First-principles data

Formula & Symmetry & Method & Remark & Enthalpy of formation [eV/atom] & measured \\
\hline
AlOs$_{2}$Nb & Fm$\bar{3}$m, cubic & DFT-PBEsol & - & -0.42 & - \\
Mo$_{2}$NiRbO$_{8}$ & P$\bar{3}$m1, trigonal & PBE+U & - & -1.86 & - \\
NbSi$_{3}$C$_{2}$Ge$_{2}$ & Amm2, orthorhombic & PET-OMat-S (machine-learned potential) & doubtful: it relaxed to a cell whose proportions differ from the given one's by over 8% & 0.31 & - \\
fluorite-type CrO$_{2}$ & Fm$\bar{3}$m, cubic & LAK & doubtful: it includes the strain energy of another functional's geometry & -1.91 & CrO2 (P42/mnm): formation enthalpy -596.6 kJ/mol (298 K) \\